With harmonic transition-state theory on optB88-vdW//rev-vdW-DF2, we obtain for F* + H2* → H* + HF* on Rh(111) (remark: the same calculation in rev-vdW-DF2 missed its lab check on barriers) a log₁₀(k_1/s⁻¹), forward step, per site with θ = 1 for each adsorbed reactant, T = 200 °C of 10.2, a log₁₀(k_1/s⁻¹), forward step, per site with θ = 1 for each adsorbed reactant, T = 300 °C of 10.5, a log₁₀(k_1/s⁻¹), forward step, per site with θ = 1 for each adsorbed reactant, T = 400 °C of 10.7 and a log10(k_rev/s⁻¹) at 300 °C, per site at unit coverages of 7.2. Calculations on cyclo[C(C(CH2)2)CH(O)CHC(CH2)CHCH](ads) + O(ads) → cyclo[C(C(CH2)2)CH(O)CHC(CH)CHCH](ads) + OH(ads) on Ru(0001) with harmonic transition-state theory on rev-vdW-DF2 (remark: this method missed its lab check on barriers) yield a log₁₀(k_1/s⁻¹), forward step, per site with θ = 1 for each adsorbed reactant, T = 200 °C of -6.2, a log₁₀(k_1/s⁻¹), forward step, per site with θ = 1 for each adsorbed reactant, T = 300 °C of -2.8, a log₁₀(k_1/s⁻¹), forward step, per site with θ = 1 for each adsorbed reactant, T = 400 °C of -0.4 and a log10(k_rev/s⁻¹) at 300 °C, per site at unit coverages of 6.2. Calculations on the reaction MoCp2Cl2* + Al(CH3)3* → MoCp2Cl* + Al(CH3)3Cl* on Mo(110) with harmonic transition-state theory on rev-vdW-DF2 (remark: this method missed its lab check on barriers; the barrier may be far too high, as the path may not begin at the reactant's lowest pose; DFT didn't follow the whole path) yield a log₁₀(k_1/s⁻¹), forward step, per site with θ = 1 for each adsorbed reactant, T = 200 °C of 0.9, a log₁₀(k_1/s⁻¹), forward step, per site with θ = 1 for each adsorbed reactant, T = 300 °C of 2.9 and a log₁₀(k_1/s⁻¹), forward step, per site with θ = 1 for each adsorbed reactant, T = 400 °C of 4.3. Calculations on Ir(CH2CHCH2)* + O* -> Ir(CH2CHCH)* + OH* on Ir (211) with harmonic transition-state theory on optB88-vdW//rev-vdW-DF2 (remark: the same calculation in rev-vdW-DF2 missed its lab check on barriers) yield a log₁₀(k_1/s⁻¹), forward step, per site with θ = 1 for each adsorbed reactant, T = 200 °C of -1.8, a log₁₀(k_1/s⁻¹), forward step, per site with θ = 1 for each adsorbed reactant, T = 300 °C of 0.7, a log₁₀(k_1/s⁻¹), forward step, per site with θ = 1 for each adsorbed reactant, T = 400 °C of 2.5 and a log10(k_rev/s⁻¹) at 300 °C, per site at unit coverages of 0.6. With harmonic transition-state theory on optB88-vdW//rev-vdW-DF2, we obtain for the decomposition of adsorbed MoO(HCl)NCl to adsorbed MoONCl and HCl over the Mo/N-terminated (001) surface of β-Mo2N (remark: the same calculation in rev-vdW-DF2 missed its lab check on barriers; a bond is so stretched that an adsorbate may be little more than its pieces) a log10(k_f/s⁻¹) at 200 °C of 9.4, a log10(k_f/s⁻¹) at 300 °C of 10.0 and a log10(k_f/s⁻¹) at 400 °C of 10.5. With harmonic transition-state theory on RPBE//rev-vdW-DF2, we obtain for the reaction C2H4* → 2 CH2* on Si-terminated C49-TiSi2(021) (axes a < c < b) a log10(k_f/s⁻¹) at 200 °C of 3.3, a log10(k_f/s⁻¹) at 300 °C of 5.0, a log10(k_f/s⁻¹) at 400 °C of 6.2, a log10(k_rev/s⁻¹) at 300 °C, per site at unit coverages of 4.9 and a log10 of the fraction of gas-phase collisions with the surface that lead to reaction at 300 °C of -7.7.